DFT results

In experiments on CoFe (Pm-3m), the saturation moment per atom is 2.5 μB (0 K).
Task: estimate the r2SCAN+rVV10 result for B2 CoFe.
Answer: net spin moment 2.4 μ_B/atom

Q: What does DFT-PBE give for tungsten (W) [#194]?
A: The frequency of the lowest Γ-point optical mode (negative values denote imaginary frequencies) is 29.40 1/cm.

Task: estimate the DFT-PBE result for CuMnP [#129] (+2.4% [100] uniaxial strain, lateral dimensions fixed).
Answer: nearest-neighbor distance averaged over all atoms 2.317 angstrom, shortest Mn–neighbor distance in the first coordination shell 2.259 angstrom and distance from Mn to its farthest first-shell neighbor 2.259 angstrom

Q: What does r2SCAN+rVV10 give for InBN2 [P-6m2] (on the lattice of GaBN2)?
A: The nearest-neighbor distance averaged over all atoms is 1.689 angstrom and the mean distance d_avg of the 3 nearest atoms from the In site is 1.689 angstrom.

Task: estimate the DFT-PBEsol result for Cd2MgO4Zn [#6] (+2.4% (001) biaxial strain).
Answer: mean atomic volume 14 Å3/atom

Task: estimate the DFT-PBEsol result for Sc3V3Bi2 [Amm2] (remark: doubtful).
Answer: calculated band-gap energy 0.0 eV

Q: What does MACE-MPA-0 (machine-learned potential) give for Al4MgO8Zn [#216] (remark: without LO-TO splitting)?
A: The highest phonon wavenumber at q = 0 (without LO–TO splitting) is 727 1/cm.

Task: estimate the DFT-PBE result for CrCoCuPb [F-43m] (remark: doubtful).
Answer: formation energy 0.5 eV per atom